DFT results

Crystal & Space group & System & Functional & Remark & Result & observed \\
\hline
BaSe & Pm-3m & - & HSE & - & calculated VBM–CBM gap 2.11 eV & BaSe (Fm-3m): band gap 3.7 eV \\
Ga₇InSe₆Te₂ & P3m1, No. 156 & +2.4% equibiaxial strain in (0001), other strain components zero & rev-vdW-DF2 & doubtful: the gap is so narrow that the bands may be crossed or inverted & calculated VBM–CBM gap 0.02 eV & - \\
HI₂Lu & P6₃/mmc, No. 194 & - & DFT-LDA & - & harmonic average of the effective mass of holes over crystal directions 1.272 m_e & - \\
Ta2AlSe2 & R-3m & - & r2SCAN+D3(BJ) & - & volume 19.6 Å^3/atom & - \\
MgSe₃TeZn₃ & Cm, No. 8 & - & PET-OMAD-S (machine-learned potential) & - & volume 24.7 Å^3/atom & - \\
AsIn₂P & P3m1, No. 156 & - & GGA-PBEsol & - & elastic modulus C44 23.38 GPa; ν (Hill average) 0.297; empirically estimated Vickers hardness 4.277 GPa; longitudinal acoustic velocity (polycrystalline average) 4.338 km/s; polycrystalline transverse sound velocity 2.333 km/s; Debye temperature from elastic constants 259.2 K & - \\
Al₄CeGe₂Ir & P4/mmm, No. 123 & - & PBEsol+SOC & - & largest on-site spin moment 0.404 Bohr magnetons; largest magnitude of the atomic orbital moment μ_L 0.415 Bohr magnetons & - \\
CaCl₆KNaSr & R3, No. 146 & - & MACE-MPA-0 (machine-learned potential) & - & elastic modulus C44 11.61 GPa; ν (Hill average) 0.313; longitudinal acoustic velocity (polycrystalline average) 3.963 km/s; polycrystalline transverse sound velocity 2.067 km/s; Debye temperature from elastic constants 219.3 K & - \\
CdPb₃SSe₃ & Immm, No. 71 & Imm2 ordering, 42% unlike pairs & r²SCAN & doubtful & effective mass of electrons 0.31 m_e & - \\
Cu2Ni3Sn2 & C2/m & - & r²SCAN & - & length of lattice vector a 11.39 Å; cell length b 4.027 Å; unit-cell edge length c 4.889 Å; density ρ 8.175 g/cm^3; mean nearest-neighbour (NN) spacing 2.440 Å; β (conventional cell) 101.6 degrees & - \\
LaOSe₂Te & P4/nmm, No. 129 & under biaxial strain of +2.25% in the (001) plane & HSE & - & calculated VBM–CBM gap 0.00 eV & - \\
B₂Mn₄TaTi & Amm2, No. 38 & - & CHGNet 0.3.0 (machine-learned potential) & doubtful: it relaxed to a cell whose proportions differ from the given one's by over 8% & volume 10.8 Å^3/atom & - \\
Ge3SeTe2 & P3m1 & - & r2SCAN+rVV10 & - & volume 25.6 Å^3/atom & - \\
Fe2Pt3Co7 & C2/m & - & r²SCAN & - & longitudinal acoustic velocity (polycrystalline average) 4.953 km/s; polycrystalline transverse sound velocity 2.419 km/s; Debye temperature from elastic constants 349.8 K & - \\
AgCu₆Ni & P2/m, No. 10 & at a pressure of 7.5 GPa & r²SCAN & - & length of lattice vector a 4.359 Å; cell length b 2.576 Å; unit-cell edge length c 8.402 Å; density ρ 9.829 g/cm^3; mean nearest-neighbour (NN) spacing 2.471 Å; shortest Cu–neighbor distance in the first coordination shell 2.427 Å & - \\
AsMgP & C222, No. 21 & under +1.5% shear between [001] and [010] & DSH & - & calculated VBM–CBM gap 1.81 eV & - \\
V & Im-3m & +0.75% uniaxial strain along [111] & GGA-PBEsol & - & density of states within about 0.2 eV of the Fermi energy 1.745 states/eV per atom; mean magnitude of the group velocity on the Fermi surface 4.054 10⁵ m/s; strain-induced change in total energy -0.019 meV atom⁻¹; stress along the uniaxial loading direction (positive for tension) 0.276 GPa & - \\
B₂CaO₄ & I4/m, No. 87 & - & GGA-PBEsol & - & lowest Γ-point phonon frequency excluding acoustic modes (imaginary reported as negative) -143.8 cm^-1 & - \\
GaO₄Sb & C2/m, No. 12 & - & GGA-PBEsol & - & formation energy per atom -1.60 eV per atom & - \\
Ge3Si4 & C2/m & on the lattice of Pt3Si4 & HSE & - & density of states within about 0.2 eV of the Fermi energy 0.324 states/eV per atom & - \\
MgPb₄S₅ & R3̄m, No. 166 & - & HSE & - & formation energy per atom -0.71 eV per atom & - \\
TaRuAgO6 & P312 & - & GGA-PBEsol & - & formation energy per atom -1.48 eV per atom & - \\
AlGaNb₂O₈ & Cm, No. 8 & +1% strain along the [001] axis, no transverse cell relaxation & PET-MAD-S 1.6+D3(BJ) (machine-learned potential) & - & strain-induced change in total energy 1.118 meV atom⁻¹; stress along the uniaxial loading direction (positive for tension) 2.934 GPa & - \\
CuCo7 & P-6m2 & - & SevenNet-l3i5 (machine-learned potential) & - & G_VRH 60.98 GPa; E_VRH 163.6 GPa; elastic modulus C11 264.1 GPa; elastic modulus C12 165.8 GPa; elastic modulus C13 93.21 GPa; elastic modulus C33 314.9 GPa & - \\
Ga₄In₂SeTe₅ & Cm, No. 8 & under biaxial strain of +3% in the (010) plane & r²SCAN & - & calculated VBM–CBM gap 1.25 eV & - \\
Se₃SnTl₂ & P1̄, No. 2 & - & SOGGA & - & effective mass of electrons 0.25 m_e & - \\
B₇NP₆ & I4̄m2, No. 119 & - & GGA-PBEsol & - & formation energy per atom -0.37 eV per atom & - \\
C18H4Cl4P4S4 & P-1 & - & rVV10 & - & formation energy per atom 0.06 eV per atom & - \\
C₆H₆N₂O₂Te & P1̄, No. 2 & - & mBEEF & - & harmonic average of the effective mass of holes over crystal directions 2.370 m_e & - \\
O₂Rb₅RhTe & P4/mmm, No. 123 & - & HSE & - & net spin moment 0.22 μB/atom & - \\
Bi₂Lu₆O & Fm3̄m, No. 225 & - & AM05 & - & density of states within about 0.2 eV of the Fermi energy 1.115 states/eV per atom & - \\
tetragonal O₃SnTi & - & - & SevenNet-l3i5+D3(BJ) (machine-learned potential) & - & lowest Γ-point phonon frequency excluding acoustic modes (imaginary reported as negative) 63.67 cm^-1 & - \\